First-principles data

| Compound | Theory | Remark | d$_{min}$(adatom–W) at the saddle point of the lowest-energy hopping path [Å] | Adatom height at the transition state of the easiest hop, relative to the clean surface's outermost atom [Å] | Atoms-in-molecules (AIM) charge at the saddle point of the minimum-barrier hop [e] | abs(μ$_{spin}$) on the adatom (Hirshfeld, easiest-hop saddle) [Bohr magnetons] |
|---|---|---|---|---|---|---|
| isolated Y adatom on W(100) | r2SCAN+rVV10 | the slab's magnetism may be an artefact | 2.83 | 2.15 | 1.23 | 0.22 |